SrSe₁₁O₂₃ (Pm) was studied in r2SCAN+rVV10, where its magnetic moment equals 0.00 μB/atom.
RbPrTe₂ (R-3m) was studied in PBE, where its volume equals 40.7 Å³/atom.
Within LDA, Rb₂WO₄ (C2/m) is found to have a density of 5.29 g/cm³.
Li₂Ge₂O₅ (Ccc2) was studied in r2SCAN, where its theoretical band gap equals 4.13 eV.
Within HSE06, Ra₇O₄I₆ (C2/m) is found to have a theoretical least direct gap of 2.87 eV.
Within the RPA on formation and cohesion (on PBEsol's orbitals), Be₂BPN₄ (I-4) is found to have a formation energy by the RPA of -1.11 eV per atom and a cohesive energy by the RPA of 5.42 eV per atom.
β-K2CO3 (C2/c) was studied in r2SCAN0, where its theoretical band gap equals 6.86 eV.
FeVO₃(OH) (Cc) was studied in r2SCAN+U, where its largest atomic moment equals 3.92 μB.
Fe₂OF₄ (P2/m) was studied in PBE+U, where its density equals 3.47 g/cm³.
Within G0W0 with spin-orbit coupling, CsTl₃F₄ (Cm) is found to have a theoretical band gap of 5.04 eV.
RbDySe4 (P4/nbm) was studied in r2SCAN, where its formation energy equals -1.35 eV/atom.
CaPtIn4 (Cmcm) was studied in PBE, where its density equals 7.88 g/cm³, its energy above competing phases equals -14 meV/atom, its cohesive energy equals 3.26 eV/atom and its states at Fermi level equals 0.35 per eV per atom.
CoSnWO₆ (P4₂nm) was studied in r2SCAN+U, where its magnetic moment equals 0.00 μB/atom.
PbEuTi₂O₆ (Cmmm) was studied in r2SCAN, where its volume equals 12.0 Å³/atom.
Ra3BaCo4O12 (Cm) was studied in r2SCAN+U, where its magnetic moment equals 0.10 μB/atom.
Within r2SCAN, Li2IrGa (R-3m) is found to have a magnetic moment of 0.00 μB/atom.